Calculated properties

Crystal  System  Theory  Result
gaseous RuI(CO)⁺  triplet, cation of: carbonyliodoruthenium  ωB97X-D3(BJ)  d(Ru–I) 2.440 angstrom; d(Ru–C) 1.857 angstrom; θ(C–Ru–I) 91 degrees
the gas-phase protolysis Ru(C2H5)Cp(CO)2 + HI → RuCpI(CO)2 + C2H6  -  ωB97X-D3(BJ)  new Ru–I bond length in the first product 2.65 angstrom; Mayer bond order (MBO) of the newly formed Ru–I bond in the first product 0.92; first product's Hirshfeld charge on ruthenium 0.29 e; H-C distance (new bond, second product) 1.10 angstrom; Mayer bond order of the new H-C bond in the second product 0.98
gaseous RuI⁺  quintet, cation of: ruthenium monoiodide  ωB97X-D3(BJ)  d(Ru–I) 2.428 angstrom
gaseous RuI2(CO)⁻  doublet, anion of: carbonyldiiodoruthenium  ωB97X-D3(BJ)  Ru–I interatomic distance (central atom to ligand) 2.591 angstrom; d(Ru–C) 1.757 angstrom; θ(C–Ru–I) 98 degrees; I-Ru-I bond angle 164 degrees